## Sr2PtZn3Ga4 (P-4m2)
r2SCAN results
reflectance at a wavelength of 450 nm: 49 %
reflectance at a wavelength of 550 nm: 61 %
reflectance at a wavelength of 633 nm: 69 %
reflectance at a wavelength of 650 nm: 69 %

## Ta2Fe3Si (P63/mmc)
r2SCAN results
reflectance at a wavelength of 450 nm: 57 %
reflectance at a wavelength of 550 nm: 53 %
reflectance at a wavelength of 633 nm: 57 %
reflectance at a wavelength of 650 nm: 57 %

## LaPd2In5 (Immm)
r2SCAN results
reflectance at a wavelength of 450 nm: 59 %
reflectance at a wavelength of 550 nm: 62 %
reflectance at a wavelength of 633 nm: 63 %
reflectance at a wavelength of 650 nm: 63 %

## K2Hg2Br5 (C2/m)
r2SCAN+rVV10 results
reflectance at a wavelength of 450 nm: 11 %
reflectance at a wavelength of 550 nm: 7 %
reflectance at a wavelength of 633 nm: 37 %
reflectance at a wavelength of 650 nm: 36 %